the reaction CH3OH* → CH2OH* + H* on Mo(321) precovered with 2.4 (Cp) per nm², 1.67 nm² cell
functional: RPBE//rev-vdW-DF2
remark: the layer has a lower arrangement that the search missed; the reactant is unbound in this method, so this means little
activation energy (Ea) relative to the adsorbed reactant state: 1.15 eV

reaction Ru(cod)(CO)3* → Ru(CO)3* + cod* on Ru(0001) precovered with 10.1 H per nm², 1.59 nm² cell, cod: 1,5-cyclooctadiene
functional: RPBE//rev-vdW-DF2
remark: a bond is so stretched that an adsorbate may be little more than its pieces; a ligand is bound by another atom than usual; the search may have missed a lower arrangement of the layer; only an estimate, as no saddle converged
activation energy (Ea) relative to the adsorbed reactant state: 2.32 eV

elementary step CH₃C(CH₂)N* → CH₃CN* + CH₂* over the Si termination of CoSi₂(111) in the presence of preadsorbed nitrogen (5.4 atoms/nm²), supercell area of 1.12 nm²
functional: RPBE//rev-vdW-DF2
remark: the surface itself rearranges; the layer has a lower arrangement that the search missed; the barrier may be too high, as the path starts above the reactants' lowest state; may include a further rebuilding of the surface; the layer is metastable
activation energy (Ea) relative to the adsorbed reactant state: 2.44 eV

the reaction BH2* → BH* + H* on Rh(100)
functional: rev-vdW-DF2
remark: this method missed its lab check
activation energy (Ea) relative to the adsorbed reactant state: 0.13 eV

HCOOH* → HCO* + OH* step on acac-precovered Ir(211) (1.6 acac nm⁻²), 1.82 nm² cell, acac: acetylacetonate
functional: rev-vdW-DF2
remark: this method missed its lab check on clean surfaces' barriers; the layer rearranges into a lower form than its reference; the layer has a lower arrangement that the search missed; counts from the reactant's rearranged layer; the top may be too high, as its layer is in a higher form than the reactant's; the search may have missed a lower arrangement of the layer
activation energy (Ea) relative to the adsorbed reactant state: 0.66 eV

Ni(CH₂CHCH₂)₂* → Ni(CH₂CHCH₂)* + CH₂CHCH₂* on Al/Ni-terminated NiAl(110) with 22.4 Ni/nm² preadsorbed, supercell area of 0.94 nm²
functional: rev-vdW-DF2
remark: this method missed its lab check on clean surfaces' barriers; the surface itself rearranges; the layer rearranges into a higher form than its reference, and a lower one may exist; an adsorbed state may be short-lived; the barrier may be too high, as the path starts above the reactants' lowest state; the saddle has no imaginary mode on a rigid slab; the saddle is mainly another motion than the bond's breaking
activation energy (Ea) relative to the adsorbed reactant state: 0.41 eV

the reaction Mo(PF3)6* → Mo(PF3)5* + PF3* on Si-terminated tetragonal MoSi2(112) precovered with 1.8 PF3 per nm², 1.65 nm² cell
functional: rev-vdW-DF2
remark: this method missed its lab check on clean surfaces' barriers; the layer rearranges into a lower form than its reference; counts from the reactant's rearranged layer
activation energy (Ea) relative to the adsorbed reactant state: 1.23 eV

AlBrI* → AlI* + Br* on the Al-terminated D0₂₃ ZrAl₃(110) surface
functional: rev-vdW-DF2
remark: this method missed its lab check
activation energy (Ea) relative to the adsorbed reactant state: 0.27 eV

RuF₂(ads) → RuF(ads) + F(ads) on RuAl(110) with mixed Al/Ru termination
functional: optB88-vdW//rev-vdW-DF2
remark: the same calculation in rev-vdW-DF2 missed its lab check
activation energy (Ea) relative to the adsorbed reactant state: 0.62 eV

the reaction SiF3I* → SiF2I* + F* on Si-terminated HfSi(210) (axes b < c < a)
functional: optB88-vdW//rev-vdW-DF2
remark: the same calculation in rev-vdW-DF2 missed its lab check; only an estimate, as no saddle converged
activation energy (Ea) relative to the adsorbed reactant state: 0.44 eV
ETS relative to the gas-phase reactant: -0.33 eV

reaction Hacac* → acac* + H* on Al/Cu-terminated θ-CuAl2(101), Hacac: acetylacetone (enol), acac: acetylacetonate
functional: RPBE//rev-vdW-DF2
remark: the reactant is unbound in this method, so this means little
activation energy (Ea) relative to the adsorbed reactant state: 0.05 eV

the reaction SiCl2N(C(CH3)(NCH3))(CH3)* → SiClN(C(CH3)(NCH3))(CH3)* + Cl* on Ni/Si-terminated NiSi(010) (axes b < a < c)
functional: RPBE//rev-vdW-DF2
activation energy (Ea) relative to the adsorbed reactant state: 0.17 eV